CaCu5 (P6/mmm, No. 191) / DFT-r2SCAN / density ρ: 6.72 g cm⁻³ / E_hull (compound itself excluded from the hull): -30 meV atom⁻¹ / atomisation energy per atom: 3.71 eV/atom / total density of states (TDOS) at EF: 0.38 per eV per atom
sodium tellurate dihydrate (C2/m, No. 12) / r2SCAN+rVV10 / density ρ: 3.50 g cm⁻³ / E_hull (compound itself excluded from the hull): -26 meV atom⁻¹ / atomisation energy per atom: 3.78 eV/atom
Ba2Ti3TaAs4O2 (Pmma, No. 51) / DFT-r2SCAN / density ρ: 6.29 g cm⁻³ / E_hull (compound itself excluded from the hull): 55 meV atom⁻¹ / atomisation energy per atom: 5.29 eV/atom / total density of states (TDOS) at EF: 0.28 per eV per atom
CaAu(BF4)F6 (R-3, No. 148) / r2SCAN+rVV10 / density ρ: 4.41 g cm⁻³ / E_hull (compound itself excluded from the hull): 13 meV atom⁻¹ / atomisation energy per atom: 4.07 eV/atom
VNiB (Cmcm) / DFT-r2SCAN / density ρ: 7.04 g cm⁻³ / E_hull (compound itself excluded from the hull): 43 meV atom⁻¹ / atomisation energy per atom: 5.75 eV/atom / total density of states (TDOS) at EF: 0.61 per eV per atom
Pd2AgAu3 (Amm2, No. 38) / DFT-r2SCAN / density ρ: 15.22 g cm⁻³ / E_hull (compound itself excluded from the hull): 22 meV atom⁻¹ / atomisation energy per atom: 3.66 eV/atom / total density of states (TDOS) at EF: 0.27 per eV per atom
CuRu2Cl6 (Cm, No. 8) / DFT-r2SCAN / density ρ: 4.32 g cm⁻³ / E_hull (compound itself excluded from the hull): 30 meV atom⁻¹ / atomisation energy per atom: 3.38 eV/atom
SrSc3HfInCON (Cmcm, No. 63) / DFT-r2SCAN / density ρ: 5.84 g cm⁻³ / atomisation energy per atom: 5.76 eV/atom / total density of states (TDOS) at EF: 0.38 per eV per atom